{"compound": "MnPZr", "space_group": "#62", "method": "DFT (r2SCAN)", "EFG tensor eigenvalue V_zz for Zr [×10²¹ V/m²]": -2.27, "zirconium electric field gradient (EFG) asymmetry parameter": 0.04, "Zr quadrupolar coupling magnitude [MHz]": 9.66, "highest Zr NQR frequency [MHz]": 2.90, "EFG tensor eigenvalue V_zz for Mn [×10²¹ V/m²]": -1.28, "manganese electric field gradient (EFG) asymmetry parameter": 0.99}
{"compound": "CuS₃ScSn", "space_group": "#36", "method": "DFT (r2SCAN)", "EFG tensor eigenvalue V_zz for Cu [×10²¹ V/m²]": -1.87, "copper electric field gradient (EFG) asymmetry parameter": 0.99, "Cu quadrupolar coupling magnitude [MHz]": 9.92, "highest Cu NQR frequency [MHz]": 5.71, "EFG tensor eigenvalue V_zz for Sc [×10²¹ V/m²]": 0.88, "scandium electric field gradient (EFG) asymmetry parameter": 0.15}
{"compound": "Sr11Mg2Si10", "space_group": "C2/m", "method": "DFT (r2SCAN)", "EFG tensor eigenvalue V_zz for Mg [×10²¹ V/m²]": 0.62, "magnesium electric field gradient (EFG) asymmetry parameter": 0.15, "Mg quadrupolar coupling magnitude [MHz]": 3.01, "highest Mg NQR frequency [MHz]": 0.898}
{"compound": "LaMg₆Sn₆", "space_group": "#71", "method": "DFT (r2SCAN)", "EFG tensor eigenvalue V_zz for La [×10²¹ V/m²]": -5.23, "lanthanum electric field gradient (EFG) asymmetry parameter": 0.07, "La quadrupolar coupling magnitude [MHz]": 26.1, "highest La NQR frequency [MHz]": 5.58}
{"compound": "F₆ScTl₃", "space_group": "#225", "method": "DFT (r2SCAN)", "EFG tensor eigenvalue V_zz for Sc [×10²¹ V/m²]": 0.00, "EFG tensor eigenvalue V_zz for F [×10²¹ V/m²]": 1.30, "fluorine electric field gradient (EFG) asymmetry parameter": 0.00}
{"compound": "V6GaAl", "space_group": "Amm2", "method": "DFT (r2SCAN)", "EFG tensor eigenvalue V_zz for Ga [×10²¹ V/m²]": 1.25, "gallium electric field gradient (EFG) asymmetry parameter": 0.06, "Ga quadrupolar coupling magnitude [MHz]": 5.18, "highest Ga NQR frequency [MHz]": 2.59, "EFG tensor eigenvalue V_zz for Al [×10²¹ V/m²]": 0.37, "aluminum electric field gradient (EFG) asymmetry parameter": 0.54}
{"compound": "MgP4O11", "space_group": "Cmce", "method": "DFT (r2SCAN)", "EFG tensor eigenvalue V_zz for Mg [×10²¹ V/m²]": -0.185, "magnesium electric field gradient (EFG) asymmetry parameter": 0.45, "Mg quadrupolar coupling magnitude [MHz]": 0.889, "highest Mg NQR frequency [MHz]": 0.257}
{"compound": "Fe₅MgRh₆", "space_group": "#71", "method": "DFT (r2SCAN)", "EFG tensor eigenvalue V_zz for Mg [×10²¹ V/m²]": -0.12, "magnesium electric field gradient (EFG) asymmetry parameter": 0.32, "Mg quadrupolar coupling magnitude [MHz]": 0.563, "highest Mg NQR frequency [MHz]": 0.166}
{"compound": "Au₂Ca₂Sn", "space_group": "#71", "method": "DFT (r2SCAN)", "EFG tensor eigenvalue V_zz for Ca [×10²¹ V/m²]": 1.52, "calcium electric field gradient (EFG) asymmetry parameter": 0.05, "Ca quadrupolar coupling magnitude [MHz]": 1.50, "highest Ca NQR frequency [MHz]": 0.320, "EFG tensor eigenvalue V_zz for Sn [×10²¹ V/m²]": -9.39, "tin electric field gradient (EFG) asymmetry parameter": 0.33}
{"compound": "Al₂CuFeIr₂Ti₂", "space_group": "#115", "method": "DFT (r2SCAN)", "EFG tensor eigenvalue V_zz for Al [×10²¹ V/m²]": -0.48, "aluminum electric field gradient (EFG) asymmetry parameter": 0.84, "Al quadrupolar coupling magnitude [MHz]": 1.70, "highest Al NQR frequency [MHz]": 0.463}
{"compound": "NaO₇RaScSi₂", "space_group": "#11", "method": "DFT (r2SCAN)", "EFG tensor eigenvalue V_zz for Sc [×10²¹ V/m²]": 0.92, "scandium electric field gradient (EFG) asymmetry parameter": 0.54, "Sc quadrupolar coupling magnitude [MHz]": 4.88, "highest Sc NQR frequency [MHz]": 1.01}
{"compound": "Ba₃Ca₅Sr", "space_group": "#193", "method": "DFT (r2SCAN)", "EFG tensor eigenvalue V_zz for Ba [×10²¹ V/m²]": -1.89, "barium electric field gradient (EFG) asymmetry parameter": 0.70, "Ba quadrupolar coupling magnitude [MHz]": 10.8, "highest Ba NQR frequency [MHz]": 5.83, "EFG tensor eigenvalue V_zz for Sr [×10²¹ V/m²]": 2.76, "strontium electric field gradient (EFG) asymmetry parameter": 0.07}
{"compound": "C22H24Cl2N2O4", "space_group": "P-1", "method": "r2SCAN+rVV10", "EFG tensor eigenvalue V_zz for N [×10²¹ V/m²]": 2.77, "nitrogen electric field gradient (EFG) asymmetry parameter": 0.07, "N quadrupolar coupling magnitude [MHz]": 1.37, "highest N NQR frequency [MHz]": 1.05, "EFG tensor eigenvalue V_zz for Cl [×10²¹ V/m²]": 34.4, "chlorine electric field gradient (EFG) asymmetry parameter": 0.14}
{"compound": "SmPdSn", "space_group": "Pnma", "method": "DFT (r2SCAN)", "EFG tensor eigenvalue V_zz for Pd [×10²¹ V/m²]": 4.56, "palladium electric field gradient (EFG) asymmetry parameter": 0.44, "Pd quadrupolar coupling magnitude [MHz]": 72.7, "highest Pd NQR frequency [MHz]": 21.1, "EFG tensor eigenvalue V_zz for Sn [×10²¹ V/m²]": 10.7, "tin electric field gradient (EFG) asymmetry parameter": 0.04}
{"compound": "SnVY", "space_group": "#129", "method": "DFT (r2SCAN)", "EFG tensor eigenvalue V_zz for Y [×10²¹ V/m²]": -1.55, "yttrium electric field gradient (EFG) asymmetry parameter": 0.00, "EFG tensor eigenvalue V_zz for V [×10²¹ V/m²]": -1.70, "vanadium electric field gradient (EFG) asymmetry parameter": 0.00, "V quadrupolar coupling magnitude [MHz]": 2.13, "highest V NQR frequency [MHz]": 0.457}
{"compound": "Y2Pd4InAl", "space_group": "P-3m1", "method": "DFT (r2SCAN)", "EFG tensor eigenvalue V_zz for Al [×10²¹ V/m²]": 3.47, "aluminum electric field gradient (EFG) asymmetry parameter": 0.00, "Al quadrupolar coupling magnitude [MHz]": 12.3, "highest Al NQR frequency [MHz]": 3.69}